DFT results

(Ca, Ta) co-doped monoclinic ZrO2 (P21/c) with 6.25% Ca and 12.5% Ta on the cation sites, stress-free, one quasi-random Zr26Ta4Ca2O64 cell by r²SCAN+rVV10 → mean Bader charge of Ta 3.02 e, mean Bader charge of Zr 2.68 e, mean Bader charge of Ca 1.58 e, mean Bader charge of O -1.33 e
tetragonal SrTiO3 (I4/mcm), Pd on Ti's site, charge -2, spin 1, about Ci symmetry, nucleus: O with 1 Ti at 1.80 Å, 1 Pd at 2.12 Å and 4 Sr at 2.64 to 2.89 Å, 2.12 Å from the atom with the most spin, mean of 6 alike by DFT-HSE06 (remark: some of the distortion may be the host's own) → principal ¹⁷O hyperfine value (smallest in size) -37.3 MHz, principal ¹⁷O hyperfine value (middle in size) -37.4 MHz, principal ¹⁷O hyperfine value (largest in size) -56.5 MHz, core-polarization part of the isotropic ¹⁷O hyperfine coupling 4.75 MHz
Al2O3(0001) (α phase, clean surface), N atom (bonded to 2 C and Ta; one of 3 alike) of intact adsorbed Ta(NMe2)5, coverage 0.73 per nm² by r²SCAN ΔSCF on r²SCAN+rVV10 geometries (remark: not checked against measurements; partly dissociated, with a bond stretched by over 18%; at best metastable, as a reacted form is lower) → core-level N 1s binding-energy shift (relative to N bonded to 2 C and Ta in gaseous Ta(NMe2)5, a mean over 5 such atoms) 0.81 eV, initial-state part of the N 1s shift (relative to N bonded to 2 C and Ta in gaseous Ta(NMe2)5, a mean over 5 such atoms) 1.64 eV, final-state (screening) part of the N 1s shift (relative to N bonded to 2 C and Ta in gaseous Ta(NMe2)5, a mean over 5 such atoms) -0.83 eV
monoclinic HfO2 (P21/c), pair made of W at the Hf position and Lu at the Hf position, charge 0, spin 1/2, about C1 symmetry, nucleus: W with 7 O at 1.92 to 2.22 Å, part of the defect and with the most spin by r²SCAN on HSE06 geometries (remark: transition-metal guests' couplings missed their lab check; the orbital term is left out, and may be large; the isotropic part lacks core polarization; in a test radical the isotropic part was over 25% off the all-electron value) → axial ¹⁸³W hyperfine coupling b (A∥ = a + 2b) 33.1 MHz